[r2SCAN+rVV10] β-Si₃N₄ (0001) surface without adsorbates, C atom (in C2H3O; bonded to 3 H and C) of reacted acetic acid (split into C2H3O (on N and Si) and OH (on Si)), coverage 0.67 × 10¹⁴ cm⁻² (remark: the surface is metastable, as it has a lower form; other products may be lower): shortest C-H bond distance = 1.08 Å, largest bonded C–H distance = 1.09 Å, d_C-C = 1.48 Å, z coordinate relative to the highest non-hydrogen atom of the slab without adsorbate = 2.2 Å
[r2SCAN+rVV10] am-SiO₂ with a surface concentration of 4.1 Si-CH₃ moieties per nm², C atom (in C6H10; bonded to 2 H and 2 C; one of 2 alike) of reacted 3-hexyne (turned into C7H13 (with CH3 from the slab, on Si)), coverage 0.69 × 10¹⁴ cm⁻² (remark: one small patch, and a learned potential made the glass; other products may be lower): shortest C-H bond distance = 1.09 Å, largest bonded C–H distance = 1.10 Å, min. C-C bond distance = 1.51 Å, length of the longest carbon–carbon bond = 1.53 Å, z coordinate relative to the highest non-hydrogen atom of the slab without adsorbate = -1.0 Å
[r2SCAN+rVV10] Mo(110) slab with a p(2×1) array of O adatoms in threefold-coordinated hollows (½ monolayer), C atom (in C2H6N; bonded to 3 H and N; one of 2 alike) of reacted HfCp(NMe2)3 (split into C9H17HfN2 (on Mo and O) and C2H6N (on Mo)), coverage 0.89 × 10¹⁴ cm⁻² (remark: other products may be lower): shortest C-H bond distance = 1.09 Å, largest bonded C–H distance = 1.10 Å, bonded C–N distance = 1.47 Å, z coordinate relative to the highest non-hydrogen atom of the slab without adsorbate = 1.7 Å
[r2SCAN+rVV10] Ru(0001), with a quarter layer of O in hcp hollows (2×2), C atom (in C11H13Hf; bonded to 3 H and Hf) of reacted HfCp2Me2 (split into C11H13Hf (on O) and CH3 (on Ru)), coverage 0.99 per nm² (remark: other products may be lower): shortest C-H bond distance = 1.09 Å, largest bonded C–H distance = 1.10 Å, bonded C–Hf distance = 2.27 Å, z coordinate relative to the highest non-hydrogen atom of the slab without adsorbate = 2.0 Å
[r2SCAN+rVV10] pristine Ir(111), C atom (in C2H6B; bonded to 3 H and B, and to Ir of the surface) of reacted BMe3 (split into C2H6B (on Ir) and CH3 (on Ir)), coverage 0.98 × 10¹⁴ cm⁻² (remark: other products may be lower): shortest C-H bond distance = 1.09 Å, largest bonded C–H distance = 1.14 Å, bonded C–B distance = 1.63 Å, distance from adsorbate C to the bonded surface Ir atom = 2.40 Å, z coordinate relative to the highest non-hydrogen atom of the slab without adsorbate = 2.4 Å
[r2SCAN+rVV10] amorphous HfO2 with 6.7 OH per nm², C atom (in C6H18HfN3; bonded to 3 H and N; one of 6 alike) of the adsorbed product of the step O-H* + Hf(NMe2)4 → O-Hf(NMe2)3* + HNMe2, coverage 0.84 per nm² (remark: one small patch, and a learned potential made the glass; the product may have lower forms): shortest C-H bond distance = 1.09 Å, largest bonded C–H distance = 1.10 Å, bonded C–N distance = 1.45 Å, z coordinate relative to the highest non-hydrogen atom of the slab without adsorbate = 3.0 Å
[r2SCAN+rVV10] clean RuAl(110), C atom (in C2H6Al; bonded to 3 H and Al, and to Ru of the surface) of reacted AlHMe2 (split into C2H6Al (on Ru) and H (on Ru)), coverage 1.00 × 10¹⁴ cm⁻² (remark: other products may be lower): shortest C-H bond distance = 1.09 Å, largest bonded C–H distance = 1.10 Å, bonded C–Al distance = 2.20 Å, distance from adsorbate C to the bonded surface Ru atom = 2.31 Å, z coordinate relative to the highest non-hydrogen atom of the slab without adsorbate = 2.4 Å
[r2SCAN+rVV10] pristine Cu(100), C atom (in C3H9Si; bonded to 3 H and Si; one of 3 alike) of the adsorbed product of the step SiMe3(NMe2) → SiMe3* + NMe2*, coverage 0.99 × 10¹⁴ cm⁻² (remark: the product may have lower forms): shortest C-H bond distance = 1.09 Å, largest bonded C–H distance = 1.10 Å, bonded C–Si distance = 1.90 Å, z coordinate relative to the highest non-hydrogen atom of the slab without adsorbate = 3.0 Å
[r2SCAN+rVV10] amorphous InGaZnO4 with 6.9 OH per nm², C atom (bonded to 3 H and N; C-N 1.47 Å; one of 5 alike) of intact adsorbed ZrCp(NMe2)3, coverage 0.86 per nm² (remark: one small patch, and a learned potential made the glass; the surface is metastable, as it has a lower form; at best metastable, as a reacted form is lower): shortest C-H bond distance = 1.09 Å, largest bonded C–H distance = 1.10 Å, z coordinate relative to the highest non-hydrogen atom of the slab without adsorbate = 0.7 Å
[r2SCAN+rVV10] surface-hydroxylated (0001) α-Al₂O₃ (areal density of bridging OH = 15.3 nm⁻²), C atom (in C2H6AlO3; bonded to 2 H, O and Al) of the adsorbed product of the step O-AlMe2* + O3 → O-AlMe(CH2-OOOH)* (earlier: AlMe3 monomer binds at O-H and loses Me as CH4), coverage 0.73 × 10¹⁴ cm⁻² (remark: the product may have lower forms): shortest C-H bond distance = 1.09 Å, largest bonded C–H distance = 1.10 Å, bonded C–O distance = 1.44 Å, bonded C–Al distance = 2.04 Å, z coordinate relative to the highest non-hydrogen atom of the slab without adsorbate = 2.6 Å
[r2SCAN+rVV10] pristine W(110), C atom (in C4H12N2Sn; bonded to 3 H and N; one of 4 alike) of reacted Sn(NMe2)4 (split into C4H12N2Sn (on W) and 2 × C2H6N (on W)), coverage 0.88 × 10¹⁴ cm⁻² (remark: other products may be lower): shortest C-H bond distance = 1.09 Å, largest bonded C–H distance = 1.10 Å, bonded C–N distance = 1.44 Å, z coordinate relative to the highest non-hydrogen atom of the slab without adsorbate = 5.4 Å
[r2SCAN+rVV10] gaseous pentakis(dimethylamido)niobium (Nb(NMe2)5), C atom (bonded to 3 H and N; one of 10 alike), free gas-phase molecule: shortest C-H bond distance = 1.09 Å, largest bonded C–H distance = 1.10 Å, bonded C–N distance = 1.45 Å